B2 N1 P1 (space group P3m1), +1.5% biaxial strain in the (0001) plane, other dimensions held | PBE0 | calculated band-gap energy 2.17 eV
Au1 Y1 (space group Pm$\bar{3}$m), on the lattice of YCu | DFT-PBEsol | calculated band-gap energy 0.00 eV